Computed values

PBE0-D3(BJ) run on gaseous MnCp2 (remark: a ground state's spin is unsure) finished: energy of the doublet relative to the sextet = 27.9 kJ/mol
ωB97M(2)//PBE0-D3(BJ) run on gaseous Fe(iPr-fmd)3, iPr-fmd: N,N'-diisopropylformamidinato (remark: a ground state's spin is unsure) finished: energy of the doublet relative to the sextet = -39.8 kJ/mol, energy of the quartet relative to the sextet = 31.3 kJ/mol
ωB97M-V//PBE0-D3(BJ) run on gaseous Fe(hfac)3, hfac: hexafluoroacetylacetonato (remark: a ground state's spin is unsure) finished: energy of the doublet relative to the sextet = 36.7 kJ/mol, energy of the quartet relative to the sextet = 66.6 kJ/mol
PBE0-D3(BJ) run on gaseous Fe(iPr-amd)3, iPr-amd: N,N'-diisopropylacetamidinato (remark: a ground state's spin is unsure) finished: energy of the doublet relative to the sextet = 44.1 kJ/mol, energy of the quartet relative to the sextet = 56.6 kJ/mol